Computed values

AlAsO4 (space group #82)
functional: HSE06@PBE
calculated energy band gap: 6.31 eV